{"formula": "wurtzite CdTe", "sg": "#186", "xc": "r²SCAN+rVV10", "lattice thermal conductivity in its best direction at 300 K by the Boltzmann equation in r2SCAN [W/(m K)]": 4.04}